Calculated properties

| formula | space group | method | remark | result |
|---|---|---|---|---|
| SiS$_2$ | Pna2$_1$ | r2SCAN | - | calculated smallest direct gap 3.633 eV |
| Cd$_2$Mn$_2$SSe$_3$ | R3m | optB88-vdW | not the ground state | density of states N(E) averaged over approximately E$_F$ ± 0.2 eV 0.268 states/eV per atom; spin polarisation near the Fermi level 43.91 %; maximum site-projected spin moment 4.306 Bohr magnetons |
| palmierite-type V$_2$Ba$_3$O$_8$ | - | r2SCAN | without LO-TO splitting | highest Γ-point phonon frequency 872 cm⁻¹ |
| Na2InGaH4 | Amm2 | DSH | - | calculated smallest direct gap 1.940 eV |